Calculated properties

At the DFT-r2SCAN level, DyAlB₄ (P6/mmm, no. 191) shows a shear modulus μ of 105 GPa and a modulus of elasticity in tension of 265 GPa.

At the DFT-PBEsol level, Y₄Rh₃ (R3̄m, no. 166) shows a shear modulus μ of 35 GPa and a modulus of elasticity in tension of 93 GPa.

According to DFT-r2SCAN, SrTa2O6 (P4/mmm) has a shear modulus μ of 101 GPa and a modulus of elasticity in tension of 263 GPa.

At the DFT-r2SCAN level, LaCu4P3 (P4/nmm) shows a shear modulus μ of 59 GPa and a modulus of elasticity in tension of 151 GPa.

According to DFT-r2SCAN, Mg₂SiTe₄ (I4̄, no. 82) has a shear modulus μ of 15 GPa and a modulus of elasticity in tension of 38 GPa.

According to r2SCAN+rVV10, lithium scandium oxide (Pnma, no. 62) has a shear modulus μ of 83 GPa and a modulus of elasticity in tension of 201 GPa.

At the DFT-r2SCAN level, LiZnInAsP (P3m1, no. 156) shows a shear modulus μ of 37 GPa and a modulus of elasticity in tension of 92 GPa.

At the DFT-r2SCAN level, V3WN4 (P-6m2) shows a shear modulus μ of 274 GPa and a modulus of elasticity in tension of 657 GPa.

According to DFT-r2SCAN, scandium sesquiselenide (Fddd, no. 70) has a shear modulus μ of 35 GPa and a modulus of elasticity in tension of 87 GPa.

According to DFT-r2SCAN, TiPd₅Hg₂ (I4/mmm, no. 139) has a shear modulus μ of 49 GPa and a modulus of elasticity in tension of 133 GPa.

According to DFT-r2SCAN, Ba₄Ir₆O₁₉ (I23, no. 197) has a shear modulus μ of 48 GPa and a modulus of elasticity in tension of 128 GPa.

According to DFT-PBEsol, HfNb₂Sn (P4₂/mmc, no. 131) has a shear modulus μ of 37 GPa and a modulus of elasticity in tension of 102 GPa.

At the DFT-r2SCAN level, CaNi₈F₂₄ (Pm3̄, no. 200) shows a shear modulus μ of 44 GPa and a modulus of elasticity in tension of 107 GPa.

According to DFT-r2SCAN, Cs₂CaCdF₆ (Fm3̄m, no. 225) has a shear modulus μ of 29 GPa and a modulus of elasticity in tension of 75 GPa.

At the DFT-r2SCAN level, half-Heusler FeZrTe shows a shear modulus μ of 82 GPa and a modulus of elasticity in tension of 207 GPa.

At the DFT-r2SCAN level, TlAgS (Pnma, no. 62) shows a shear modulus μ of 11 GPa and a modulus of elasticity in tension of 29 GPa.

According to r2SCAN+rVV10, Sr₃NdGe₄O₁₂ (P4/mmm, no. 123) has a shear modulus μ of 123 GPa and a modulus of elasticity in tension of 304 GPa.

At the DFT-r2SCAN level, Si₅As₂ (C2/m, no. 12) shows a shear modulus μ of 41 GPa and a modulus of elasticity in tension of 101 GPa.

At the DFT-r2SCAN level, Ba₆Sn₂NBr (R3̄, no. 148) shows a shear modulus μ of 9 GPa and a modulus of elasticity in tension of 23 GPa.

At the DFT-PBEsol level, TiMoB2C (R3m) shows a shear modulus μ of 182 GPa and a modulus of elasticity in tension of 453 GPa.

According to DFT-r2SCAN, TaCoSi (F-43m) has a shear modulus μ of 126 GPa and a modulus of elasticity in tension of 317 GPa.

According to DFT-r2SCAN, Sr₂InIrO₆ (C2/m, no. 12) has a shear modulus μ of 54 GPa and a modulus of elasticity in tension of 145 GPa.

According to DFT-r2SCAN, BaSrHgSn (P4/nmm, no. 129) has a shear modulus μ of 22 GPa and a modulus of elasticity in tension of 53 GPa.

At the DFT-r2SCAN level, Pd₂Te (Pnma, no. 62) shows a shear modulus μ of 17 GPa and a modulus of elasticity in tension of 49 GPa.